Simulation summary

Within hybrid DFT (HSE06), the PbCuF4(010) surface (C2/m) (slab thickness = 5.7 Å) is found to have a largest spin moment on one atom of 0.796 μB.

YRhInGa4 (P4/mmm) was studied in DFT (r2SCAN), where its density of states within about 0.4 eV of the Fermi level equals 0.277 states/eV per atom.

Within optB88-vdW, neutral antisite Hf on the Zr sublattice (HfZr) (site 1 of 2) in Hf2Zr2Se5Te3 (P3m1) (simulation box of 36 atoms) is found to have a density of states within about 0.4 eV of the Fermi level of 0.242 states/eV per atom.

Within hybrid DFT (HSE06), Li replacing Cu (LiCu) (site 5 of 6) in CoCu6Al3 (P3m1) (with 16.7% lithium) is found to have a density of states within about 0.4 eV of the Fermi level of 0.250 states/eV per atom, a spin polarisation near the Fermi level of -12.40 %, a net spin moment of the cell of 1.519 μB and a largest spin moment on one atom of 1.723 μB.

Within DFT (r2SCAN), the LaSb(110) surface (P4/mmm) (slab thickness = 11.7 Å) (remark: doubtful) is found to have a density of states within about 0.2 eV of the Fermi level of 0.410 states/eV per atom.

Within DFT (LDA), a neutral Sr vacancy in Sr2AuSb (Fm-3m) (32-atom cell) is found to have a theoretical widest gap near the Fermi level of 0.512 eV and a theoretical gap between filled and empty levels of 0.000 eV.

A neutral Al vacancy (site 3 of 3) in InAlP2 (Pmm2) (24-atom cell) was studied in DFT-PBEsol, where its mean outward shift of the defect site's first shell of neighbours equals -0.156 Å and its largest shift of a host atom equals 0.198 Å.

Within DFT-PBEsol, Zr13V2Ni12Al3 (P1) (near configuration) is found to have a density of states within about 0.4 eV of the Fermi level of 0.876 states/eV per atom, a spin polarisation near the Fermi level of 2.40 %, a net spin moment of the cell of 1.993 μB, a largest spin moment on one atom of 1.782 μB and an interaction energy of the pair (negative for attraction) of 0.015 eV.

Within DFT-PBEsol, Se replacing Sn (SeSn) in stannite Cu2ZnSnS4 (substituted fraction x = 1/4) is found to have a theoretical gap between filled and empty levels of 0.165 eV.

Ge replacing Al (GeAl) in AlB2 (P6/mmm) (substituted fraction x = 1/8) was studied in DFT (LDA) (remark: doubtful: it includes the strain energy of another functional's geometry), where its substitution energy equals 2.33 eV.

Within HISS, the Cs2TcBr4I2(100) surface (I4/mmm) (slab thickness = 11.7 Å) is found to have a theoretical band gap of 0.00 eV.

Within MS-B86bl, Au7Zn (Fm-3m) is found to have a density of states within about 0.4 eV of the Fermi level of 0.311 states/eV per atom.

Within DFT (LDA), a sheet of AuInTe2 (Pccm) (2 layers) is found to have an ionization energy of 5.46 eV.

Y3Zr2N4 (P-3m1) was studied in optB88-vdW, where its density of states within about 0.4 eV of the Fermi level equals 0.405 states/eV per atom.

Pd replacing Sn (PdSn) in Ti2Sn (P6_3/mmc) (with 8.33% palladium) was studied in hybrid DFT (HSE06), where its density of states within about 0.4 eV of the Fermi level equals 0.569 states/eV per atom.

Se substituting for Te (next to 1 Cu and 2 Pd) in PdCuTe4 (P2/m) (1 in 32) was studied in DFT (r2SCAN), where its substitution energy equals 0.04 eV.

Within hybrid DFT (HSE06), the NbNi4(100) surface (Imma) (slab thickness = 7.6 Å) is found to have a theoretical band gap of 0.00 eV.

FePd4Co4 (C2/m) was studied in HISS, where its net moment equals 1.41 μB/atom.

A neutral Co-site vacancy (VCo) (11-fold site) in Hf2Co12Si7 (P-6) (simulation box of 42 atoms) was studied in DFT (r2SCAN) (remark: doubtful: the cells may be in different spin or electronic states, so their differences needn't come from the stated change), where its mean outward shift of the defect site's first shell of neighbours equals -0.074 Å and its largest shift of a host atom equals 0.232 Å.

ordered PtSe0.75S0.25 (P-1) was studied in hybrid DFT (HSE06), where its density equals 11.50 g/cm³, its mean distance to the nearest neighbour equals 2.371 Å, its lattice constant a equals 6.619 Å, its lattice constant b equals 6.696 Å, its lattice constant c equals 6.839 Å and its mean distance from S to its 4 nearest neighbours equals 2.336 Å.

Within optB86b-vdW, a neutral Sb-site vacancy (VSb) (next to 1 Se and 5 Te) in Sb2SeTe2 (P2_1/m) (40-atom simulation cell, with respect to the elemental phases) (remark: doubtful: it includes the strain energy of another functional's geometry) is found to have a defect formation energy of 1.41 eV.

Within PET-OMat-S (machine-learned potential), Ru replacing Ir (RuIr) (next to 10 Ir and 2 Mn) in MnIr8 (I4/mmm) (substituted fraction x = 1/24) is found to have a substitution energy of -0.01 eV.

Within DFT (r2SCAN), MnRhSb (F-43m) is found to have a net moment of 1.23 μB/atom. Experiment gives it a saturation moment per atom of 1.21 μB (C1_b half-Heusler).

Within DFT-PBEsol, the YNiIn(10-10) surface (P-62m) (slab thickness = 12.7 Å) is found to have a work function of 3.36 eV.